Computed values

cristobalite-like GeSe2 in I-42d, interstitial P by DD-RSH-CAM (remark: a lower state may be missing; the guest may have taken a host atom's site; this method missed its lab check) => transition level above valence band (+3/+1) 0.34 eV, transition level below conduction band (+3/+1) 2.52 eV, transition level above valence band (+1/-1) 1.30 eV, transition level below conduction band (+1/-1) 1.55 eV